DFT results

According to GGA-PBEsol, TaCrNb2C4 [C2/m] has a V/N of 10.5 A^3/atom.
At the OFR2 level, MgLa2C2 [I4/mmm] shows a reflectance (589 nm) of 41.62 %, an optical constant n at 589 nm of 2.469, an extinction coefficient at 589 nm of 2.210, an optical constant n at 193 nm of 1.750 and an extinction coefficient at 193 nm of 1.374.
At the SCAN level, Ag4In3Sn2Sb [P3m1] (remark: doubtful: it includes the strain energy of another functional's geometry) shows a formation energy from the elements of 0.02 eV/atom.
At the HSE06 level, rhombohedral BiAlRbH [R3m, No. 160] (remark: doubtful) shows a directionally averaged hole effective mass (harmonic mean) of 0.155 m0.